Calculated properties

Within RPBE, the N_C defect (site 3 of 6) in trigonal TiSiC2 (space group P3m1) (4.17% N doping) (remark: doubtful) is found to have a net spin magnetic moment per cell of 0.121 μB and a maximum local spin moment of 0.014 μB.
The C_N defect in cubic germanium nitride (space group I-43d) (1/16 substitution) was studied in optB88-vdW, where its net spin magnetic moment per cell equals 1 μB and its maximum local spin moment equals 0.368 μB.
The Ni_V× defect in cubic VNiSi (space group F-43m) (24 atoms/cell) was studied in PBE, where its net spin magnetic moment per cell equals 2.786 μB and its maximum local spin moment equals 0.498 μB.
Al substituting for Sn in SnS2 (space group Fd-3m) (12.5% Al) was studied in PBE+D3(BJ) (remark: doubtful), where its net spin magnetic moment per cell equals 0.001 μB and its maximum local spin moment equals 0.000 μB.
A neutral Ge vacancy (site 2 of 7) in Ge7Si (space group Pmn21) (32-atom cell) was studied in PBEsol (remark: doubtful), where its net spin magnetic moment per cell equals 0.322 μB and its maximum local spin moment equals 0.028 μB.
Within PBE+D3, the As_S defect (site 2 of 3) in monoclinic Sn2S3Se (space group C2/m) (8.33% As doping) (remark: doubtful) is found to have a net spin magnetic moment per cell of 0.111 μB and a maximum local spin moment of 0.055 μB.
Within PBEsol, the N_O defect (site 4 of 4) in monoclinic Bi2TiWO8 (space group C2) (12.5% N doping) is found to have a net spin magnetic moment per cell of 1 μB and a maximum local spin moment of 0.271 μB.
The V_Ge× defect in germanium (32 atoms/cell) was studied in PBE (remark: doubtful), where its net spin magnetic moment per cell equals 0.009 μB.
A neutral Nb vacancy in Li2TaNbO6 (space group R3) (40-atom cell) was studied in WC, where its net spin magnetic moment per cell equals 5 μB and its maximum local spin moment equals 0.994 μB.
Within LDA, the V_C× defect (site 2 of 2) in monoclinic carbon (space group C2/m) (36 atoms/cell) (remark: doubtful: the moment doesn't fit the electron count, so bands are partly filled on this k-mesh) is found to have a net spin magnetic moment per cell of 0.764 μB and a maximum local spin moment of 0.084 μB.
The Ba_Y defect (site 2 of 2) in monoclinic Y2TaNbO8 (space group C2) (1/4 substitution) was studied in PBE (remark: doubtful), where its net spin magnetic moment per cell equals 0.998 μB.
The V_Cd× defect in trigonal cadmium telluride (space group P3m1) (36 atoms/cell) was studied in PBEsol+D3(BJ) (remark: doubtful), where its net spin magnetic moment per cell equals 0.003 μB.
The P_Te defect (site 3 of 3) in a sheet of Sb4Se3Te3 (1/6 substitution) was studied in PBEsol (remark: doubtful), where its net spin magnetic moment per cell equals 0.070 μB and its maximum local spin moment equals 0.006 μB.
Within LAK, the Pb_Al defect in monoclinic Li3GaAl2O6 (space group C2/m) (1/6 substitution) is found to have a net spin magnetic moment per cell of 1 μB and a maximum local spin moment of 0.215 μB.
Within PBEsol, a neutral Ga-on-P antisite in GaP (space group R-3m) (under +0.75% of biaxial strain in the (0001) plane, 28-atom cell) (remark: doubtful) is found to have a net spin magnetic moment per cell of 0.122 μB and a maximum local spin moment of 0.008 μB.
Within r2SCAN+rVV10, the V_Zn× defect in BCT-zinc oxide (biaxially strained by +3% in the (001) plane, cell of 32 atoms) (remark: doubtful: the moment doesn't fit the electron count, so bands are partly filled on this k-mesh) is found to have a net spin magnetic moment per cell of 1.586 μB and a maximum local spin moment of 0.275 μB.
Within r2SCAN, the V_Al× defect (next to 4 As) in tetragonal Al3PAs2 (space group I-4m2) (30 atoms/cell) is found to have a net spin magnetic moment per cell of 3 μB and a maximum local spin moment of 0.283 μB.
C substituting for N in NaNO2 (space group Imm2) (1 in 8) was studied in PBEsol, where its net spin magnetic moment per cell equals 1 μB and its maximum local spin moment equals 0.256 μB.
A neutral Si vacancy in β-Si3N4 (space group P63/m) (28-atom cell) was studied in optB88-vdW (remark: doubtful: the moment doesn't fit the electron count, so bands are partly filled on this k-mesh), where its net spin magnetic moment per cell equals 3.494 μB and its maximum local spin moment equals 0.655 μB.
The As_S defect (next to 1 Cd and 3 Mg) in rhombohedral MgCdS2 (space group R3m) (1/14 substitution) was studied in PBE+D3(BJ), where its net spin magnetic moment per cell equals 1 μB and its maximum local spin moment equals 0.488 μB.
Within PBEsol, a neutral Ga vacancy (site 1 of 2) in InGaAl2N4 (space group Cm) (32-atom cell) is found to have a net spin magnetic moment per cell of 3 μB and a maximum local spin moment of 0.527 μB.
Within r2SCAN, Al substituting for Si (site 9 of 9) in GeSi9 (space group R3m) (1 in 36) (remark: doubtful) is found to have a net spin magnetic moment per cell of 0.467 μB and a maximum local spin moment of 0.028 μB.
The Sc_Ti defect in half-Heusler TiPtSn (1/8 substitution) was studied in r2SCAN+rVV10 (remark: doubtful), where its net spin magnetic moment per cell equals 0.418 μB and its maximum local spin moment equals 0.058 μB.
The Sb_S defect in a sheet of molybdenum disulfide (12.5% Sb doping) was studied in LDA (remark: doubtful), where its net spin magnetic moment per cell equals 0.001 μB and its maximum local spin moment equals 0.000 μB.
Within mBJ, a neutral Bi-on-Ba antisite (site 2 of 2) in Ba2BiSbO4Cl2 (space group Amm2) (30-atom cell) is found to have a net spin magnetic moment per cell of 1 μB and a maximum local spin moment of 0.484 μB.
The N_O defect (next to 3 Mg and 3 Zn) in trigonal Mg2ZnO3 (space group P-3m1) (1/12 substitution) was studied in PBE+D4, where its net spin magnetic moment per cell equals 1 μB and its maximum local spin moment equals 0.639 μB.
Within BLYP, a neutral N vacancy (next to 3 Al and 1 Ga) in GaAlN2 (space group R3m) (28-atom cell) is found to have a net spin magnetic moment per cell of 0.983 μB and a maximum local spin moment of 0.181 μB.
Within PBEsol, the Cu_Mg defect (site 2 of 2) in orthorhombic MgTiGeO5 (space group Amm2) (1/6 substitution) is found to have a net spin magnetic moment per cell of 1 μB and a maximum local spin moment of 0.572 μB.
The V_Ba× defect in cubic barium zirconate (space group Pm-3m) (40 atoms/cell) was studied in PBEsol (remark: doubtful: the moment doesn't fit the electron count, so bands are partly filled on this k-mesh), where its net spin magnetic moment per cell equals 0.654 μB and its maximum local spin moment equals 0.030 μB.
Hf substituting for Ga in In3GaSb4 (space group P-43m) (1 in 4) was studied in PW91 (remark: doubtful), where its net spin magnetic moment per cell equals 0.926 μB.
Within WC, the V_Ta× defect (site 2 of 2) in hexagonal Ta4MnS8 (space group P6_3/mmc) (26 atoms/cell) is found to have a net spin magnetic moment per cell of 8.009 μB and a maximum local spin moment of 3.819 μB.
Within PBEsol, the Pb_Tl defect in cubic KTlCr2F6 (space group Fm-3m) (1/4 substitution) is found to have a net spin magnetic moment per cell of 33 μB and a maximum local spin moment of 3.231 μB.